ZrPtS4 (#156) by MACE-MPA-0+D3(BJ) (machine-learned potential) (remark: without LO-TO splitting) => highest zone-center phonon 339 cm⁻¹
Bi3Cu3Sn2 (#25) by DFT-PBEsol => density of states within about 0.2 eV of the Fermi level 0.400 states/eV per atom
HgMg3S2Te2 (#156) by DFT-PBEsol => density 4.350 g/cm³, mean distance to the nearest neighbour 2.568 Å, lattice constant a 4.313 Å, lattice constant c 28.09 Å, mean distance from the Mg site to its 4 nearest neighbours 2.654 Å
TaW2 (Fmmm), +2.4% biaxial strain in the (001) plane, other dimensions held by DFT-PBE => density of states within about 0.2 eV of the Fermi level 0.498 states/eV per atom, mean Fermi velocity 6.871 10⁵ m/s, energy relative to the unstrained cell 33.21 meV/atom, mean in-plane stress, positive in tension 12.43 GPa